Calculated properties

Q: What does r2SCAN give for paraelectric hexagonal YGaO₃?
A: The cell volume per atom is 12.4 Å³/atom.

Q: What does r2SCAN give for Cu3VO4 in I-42m?
A: The cell volume per atom is 11.5 Å³/atom.

Task: estimate the r2SCAN result for OsB in #109.
Answer: cell volume per atom 10.4 Å³/atom

Q: What does r2SCAN+rVV10 give for Ca₃Cu₂Al₂As₄ in #166?
A: The cell volume per atom is 21.3 Å³/atom.

Q: What does r2SCAN+rVV10 give for AgAl2AsSe2 in I-4m2?
A: The cell volume per atom is 23.8 Å³/atom.

Task: estimate the PBEsol result for Ca3Be2Al7 in R-3m.
Answer: cell volume per atom 18.4 Å³/atom

Q: What does HSE06 give for Hg₂Ge₂O₅ in #5?
A: The cell volume per atom is 19.6 Å³/atom.

Task: estimate the r2SCAN result for ScCo2B2 in I4/mmm.
Answer: cell volume per atom 10.1 Å³/atom